DFT results

We ran DFT (r2SCAN) on a Hf-on-Ga substitution (Hf<sub>Ga</sub>) in gallium phosphide (charge state +1) and found that its distance from Hf to P (the 4 nearest P) is 2.49 Å and its stretching force constant between Hf and P (the 4 nearest P) is 9.7 eV/Å².